DFT results

We ran DFT-PBEsol on Cd substituting for Mn in L12 MnNi3 in Pm-3m (1 in 8) and found that its substitution energy E_sub is 0.95 eV. When Cu substituting for Mn in Ag2MnI4 in P-42m (1 in 4) is calculated with MACE-MPA-0 (machine-learned potential) (remark: doubtful: it includes the strain energy of another functional's geometry), the substitution energy E_sub is 0.98 eV. When manganese substituting for niobium (Mn_Nb) in Ta₂NbSi₂ in P4/mbm, no. 127 (1-in-6 replacement) is calculated with SOGGA, the substitution energy E_sub is 0.79 eV. When arsenic substituting for nitrogen (As_N) (site 2 of 3) in alpha-P₃N₅ in C2/c, no. 15 (1-in-20 replacement) is calculated with MACE-MPA-0 (machine-learned potential), the substitution energy E_sub is 3.29 eV. We ran DFT-PBEsol on silver substituting for vanadium (Ag_V) in CV₂ in P3̄m1, no. 164 (1-in-18 replacement) and found that its substitution energy E_sub is 3.50 eV. We ran DFT-PBEsol on arsenic substituting for aluminum (As_Al) in MnAl in Pm3̄m, no. 221 (1-in-16 replacement) and found that its substitution energy E_sub is 0.40 eV. When Au substituting for Zn (site 3 of 6) in Zn6SeTe5 in Cm (1 in 18) is calculated with DFT-HSE06 (remark: doubtful: it includes the strain energy of another functional's geometry), the substitution energy E_sub is 2.07 eV. When tellurium substituting for selenium (Te_Se) (next to 2 Ir and 1 Ni) in IrNiSe₄ in C2/m, no. 12 (1-in-24 replacement) is calculated with r2SCAN+D3(BJ), the substitution energy E_sub is 0.25 eV. We ran r2SCAN+rVV10 on iridium substituting for vanadium (Ir_V) (4-fold site) in beta-V₂O₅ in P2₁/m, no. 11 (1-in-8 replacement) and found that its substitution energy E_sub is 7.19 eV. When iodine substituting for selenium (I_Se) in Y₃Sb₂Se in P3̄m1, no. 164 (1-in-4 replacement) is calculated with DFT-r2SCAN, the substitution energy E_sub is 2.29 eV. We ran optPBE-vdW on Hf substituting for Sc in NaScP2S6 in Fdd2 (1 in 4) (remark: doubtful: it includes the strain energy of another functional's geometry) and found that its substitution energy E_sub is 1.84 eV. When Ti substituting for Y in YTaN2 in Pnma (1 in 8) is calculated with DFT-PBEsol, the substitution energy E_sub is 1.57 eV.